Calculated properties

[HSE] t-Hf0.5Zr0.5O2 (space group P42/nmc) co-doped with 3.12% La and 3.12% Ga on cation sites plus 1.56% compensating V_O per O site, zero stress, one Hf15Zr15LaGaO63 special quasirandom structure (SQS) (remark: not checked against measurements; the tetragonal cell is distorted, and is tetragonal only on average; the cell is held, and may deform if free): mean optical permittivity = 4.51
[HSE06 on r²SCAN geometries] InGaZnO4 (amorphous, low density, 4.75 g/cm³), H atom (of a hydroxyl; nearest O at 0.964 and 3.07 Å; its O has Ga at 1.87 Å (which has 4 O), In at 2.21 Å (6 O)) at interstitial H (charge +1; as a hydroxyl; nearest metals Ga at 2.4 Å, In at 2.7 Å, Ga at 3.3 Å, Zn at 3.5 Å and Ga at 3.7 Å) (remark: such values missed their lab check, which had only other elements; a learned potential made the glass): quadrupole coupling C_Q of ²H = 0.308 MHz, field-gradient asymmetry η = 0.08
[r²SCAN] Si2 Ti1 (space group Fddd, no. 70), diffusion of interstitial B, with a the shortest axis and c the longest, at the highest saddle for diffusion within the (001) plane, B next to 3 Si and 1 Ti, host Si displaced off the lattice sites: vibrational energy ħω of B in the fixed host (lower of two modes across the path) = 48 meV, vibrational energy ħω of B in the fixed host (higher of two modes across the path) = 92 meV
[transition-state theory on rev-vdW-DF2//r²SCAN+rVV10] amorphous Si3N4 with surface densities of 4.3 NH2 and 4.3 NH per nm², reaction Ru(tmm)(CO)3 → Ru(tmm)(CO)2* + CO (Ru(tmm)(CO)3 = tricarbonyl(trimethylenemethane)ruthenium) at a full inhibitor layer of HCOOH (bound by HCOOH + NH2* → CHO2* + NH3; 4.3 per nm²), less one molecule per cell,, surface cell area 1.16 nm², p = 10 Pa (remark: not checked against measurements; an unconfirmed saddle; its edge-sharing tetrahedra may be unusually reactive; one patch of a glass that a learned potential made; the slab has a lower form; with estimated vibrations): log10 of the rate constant of the reaction from the adsorbed state in s⁻¹ (250 °C) = -2.1